Calculated properties

1. CuIn3Sb2Te2 (space group P-4m2): Boltzmann equation in r2SCAN (remark: without scattering by electrons) ratio of the best direction's lattice thermal conductivity to the worst's at 300 K by the Boltzmann equation in r2SCAN 1.32, lattice thermal conductivity in its worst direction at 300 K by the Boltzmann equation in r2SCAN 5.64 W/(m K), mean lattice thermal conductivity in r2SCAN at 300 K 6.83 W/(m K)
2. Fe5(PO4)4 (space group P-1): Boltzmann equation in r2SCAN (remark: without scattering by spins) ratio of the best direction's lattice thermal conductivity to the worst's at 300 K by the Boltzmann equation in r2SCAN 1.34, lattice thermal conductivity in its worst direction at 300 K by the Boltzmann equation in r2SCAN 2.21 W/(m K), mean lattice thermal conductivity at 300 K by the Boltzmann equation in r2SCAN 2.58 W/(m K)
3. In2SbAs (space group I-42d): Boltzmann equation in r2SCAN+rVV10 (remark: without scattering by electrons) ratio of the best direction's lattice thermal conductivity to the worst's at 300 K by the Boltzmann equation in r2SCAN 1.06, lattice thermal conductivity in its worst direction at 300 K by the Boltzmann equation in r2SCAN 12.05 W/(m K), mean lattice thermal conductivity at 300 K by the Boltzmann equation in r2SCAN 12.51 W/(m K)
4. Ra3Ir2O9 (space group R-3c): Boltzmann equation in r2SCAN (remark: without scattering by spins) ratio of the best direction's lattice thermal conductivity to the worst's at 300 K by the Boltzmann equation in r2SCAN 1.23, lattice thermal conductivity in its worst direction at 300 K by the Boltzmann equation in r2SCAN 1.48 W/(m K), mean lattice thermal conductivity in r2SCAN at 300 K 1.71 W/(m K)